* monoclinic (P21/c) ZrO2 with La on 12.5% of the cation sites and F on 6.25% of the anion sites, stress-free, one quasi-random Zr28La4O60F4 cell: HSE06 hybrid DFT (remark: not checked against measurements) computed energy band gap (counting any defect levels) 5.5 eV
* reactant complex of the gas-phase reaction Si(OCH3)3(CH2CH2CH3) + cyclo[NHSiH2NHSiH2] → Si(OCH3)2(CH2CH2CH3)(cyclo[NSiH2NHSiH2]) + CH3OH, singlet; second reactant: a molecular model of a silazane ring of two Si; surface modeled: silicon nitride: r2SCAN-D4//ωB97X-D3(BJ) (remark: not checked against measurements; a structure keeps a stray imaginary mode) relative enthalpy at 298 K (vs. separated reactants) -29.5 kJ/mol
* additional C atom in a-Ti₄₂Si₈N₅₀, averaged over supercells, no ZPE correction: RPBE on rescaled r2SCAN geometries (remark: not checked against measurements; a site's energy may be too low, if the glass itself settled; a learned potential made the glass) solution energy at the most stable site (per atom, from diamond) -0.31 eV
* the aqueous equilibrium [Mg(HO2)(H2O)5]⁺ ⇌ [Mg(HO2)(OH)(H2O)4] + H⁺, ligand, in any protonation state: peroxide: r2SCAN-D4/SMD//B3LYP-D4 with 12 explicit outer waters (remark: the same calculation in ωB97M-V/SMD missed its lab check; the method's mean absolute error on like measurements is 2.6 log units) acid dissociation constant (pKa) at 25 °C 8.4
* β-Si₃N₄, nitrogen-on-silicon antisite, total magnetic moment 1 μB for q = 0 and 0 μB for q = -1, metastable configuration at q = -1: HISS offset ΔQ of the potential energy curve minima for charge states 0 and -1 1.10 amu^½ Å, largest shift in atomic position between the relaxed 0 and -1 charge states 0.18 Å
* reaction Ru(Me-amd)2(CO)* → Ru(Me-amd)2* + CO* on Ru(10-15), Me-amd: N,N'-dimethylacetamidinate: harmonic transition-state theory on optB88-vdW//rev-vdW-DF2 (remark: the same calculation in rev-vdW-DF2 missed its lab check on barriers; an earlier saddle may be higher) log10 of the forward rate coefficient in s⁻¹ at 200 °C 13.0, log10 of the forward rate coefficient in s⁻¹ at 300 °C 13.1, log10 of the forward rate coefficient in s⁻¹ at 400 °C 13.1, log10 of the reverse reaction rate per site in s⁻¹ at unit coverages and 300 °C 11.3
* O vacancy near the interface of monoclinic-phase HfO₂(001) on an amorphous SiO₂ layer, 2.2 Å into the amorphous SiO2 from interface 1, total charge 0, reaction: among the atoms of Si-Si + HF, a step that breaks Hf-F, O-Si, Si-F, Si-O and Si-H and forms Si-H and Si-F: r2SCAN + transition-state theory with a kT/h prefactor (remark: one path at one site in one model; a more direct path may be much lower; not checked against measurements) lg(k_f/s⁻¹), ZPE-corrected, at 125 °C -14.9, lg(k_f/s⁻¹), ZPE-corrected, at 400 °C -3.3, common logarithm of the zero-point-corrected back-reaction rate in s⁻¹ at 125 °C 7.9, common logarithm of the zero-point-corrected back-reaction rate in s⁻¹ at 400 °C 10.2
* hexagonal GaN, arsenic at the nitrogen position, charge +1, spin 1/2, about C1 symmetry, nucleus: Ga with 4 N at 1.96 to 1.97 Å, 3.27 Å from the atom with the most spin: HSE06 hybrid DFT spin-up minus spin-down electron count in the atom's Voronoi cell -0.001 electrons, s-projected spin magnetization within the atom's PAW sphere -0.001 electrons, spin-up minus spin-down p occupation in the atom's PAW sphere 0.001 electrons, d-projected spin magnetization within the atom's PAW sphere 0.001 electrons
* diamond-cubic Ge in Fd-3m, interstitial Au: DD-RSH-CAM (remark: an unsure finite-size correction; a lower state may be missing; the guest may have taken a host atom's site; spin-orbit coupling matters here, and is left out; less sure for a partly filled d or f shell; a charge may not be stable; this method missed its lab check) trap level E_t − E_v (1-/1+) 0.60 eV, trap depth E_c − E_t (1-/1+) 0.11 eV
* layered hexagonal (held flat) AlN with Ca on 12.5% of the cation sites and Si on 12.5% of the cation sites, stress-free, one quasi-random Al36Ca6Si6N48 cell: r2SCAN+rVV10 (remark: not checked against measurements) cell length a 3.357 Å, c lattice parameter 4.227 Å
* gaseous Si(OMe)2(OiPr), name: isopropoxodimethoxosilicon: r2SCAN-D4//ωB97X-D3(BJ) (remark: not checked against measurements) ionisation energy (vertical) 7.47 eV, adiabatic ionization energy 6.03 eV, electron affinity (vertical) 0.39 eV, adiabatic electron affinity EA_ad 1.26 eV, vertical detachment energy of the anion 2.11 eV
* Mg and W co-doped wurtzite GaN (25% and 8.33% of cation sites, respectively), zero stress, one Ga₃₂Mg₁₂W₄N₄₈ special quasirandom structure (SQS): r2SCAN+rVV10 (remark: not checked against measurements) ε_⊥^S (static, E ⊥ c) 11.16, c-axis static dielectric constant, strain-clamped 12.42
* gas-phase reaction HCl + Si(OSiH3)3 → H + SiCl(OSiH3)3, second reactant: a molecular model of an E′ centre, which is a threefold Si with an unpaired electron; surface modeled: silica: PW6B95-D3(BJ)//ωB97X-D3(BJ) (remark: not checked against measurements) activation enthalpy ΔH‡ at 298 K for the doublet pathway from isolated reactants 28.2 kJ/mol
* wurtzite Al0.67Sc0.33N with Ga on 16.7% of the cation sites, stress-free, one quasi-random Al24Sc16Ga8N48 cell: r2SCAN+rVV10 density ρ 3.844 g cm⁻³, effective IR-active phonon frequency for E ⊥ c 594 cm^-1, effective polar phonon frequency parallel to c 485 cm^-1
* surface reaction AlH(CH₃)₂I(ads) + ScI₂(ads) → Al(CH₃)₂I(ads) + ScHI₂(ads) on Al/Sc-terminated Al₃Sc(111): harmonic transition-state theory on optB88-vdW//rev-vdW-DF2 (remark: the same calculation in rev-vdW-DF2 missed its lab check on barriers; the barrier may be too low, as DFT didn't follow the whole path) log10 of the reverse reaction rate per site in s⁻¹ at unit coverages and 300 °C 11.6
* free-standing ZrO₂ slab (parent phase: polar orthorhombic Pca21, orientation: (101), cation layers: 4), spontaneous polarization along c, positive termination takes up 1 OH⁻ and negative termination 1 H⁺, both per 37 Å²: HSE06 on r2SCAN+rVV10 geometries (remark: not checked against measurements; sensitive to the arrangement of H; the k-mesh can miss a band edge) ionization energy at the positive polar face 6.82 eV, ionisation energy at the polarisation's negative face 7.01 eV, electron affinity (positive polarization face) 1.60 eV, electron affinity (EA) on the face with negative polarisation charge 1.79 eV, computed energy band gap (counting any surface states) 5.2 eV